Ga-doped Si$_{3}$Ge (P-4m2, 1.56% of Ge sites substituted, 1.9×10²⁰ cm⁻³), ordered alloy, periodically repeated neutral dopants, lattice constants fixed at the undoped r2SCAN values | r2SCAN (remark: the same calculation in HSE06 missed its lab check) | relative change in the optical effective mass due to spin-orbit coupling for the undoped host at the same hole density in the rigid-band approximation: 13 %
tin-doped AlP (F-43m) with a dopant concentration of 7.6×10²⁰ atoms/cm³ (3.12% of the aluminum replaced), periodic neutral impurities, r2SCAN lattice of the undoped host | r2SCAN (remark: the same calculation in HSE06 missed its lab check) | relative change in optical effective mass due to spin-orbit coupling for the undoped host with rigid bands at the same electron density: 0.0 %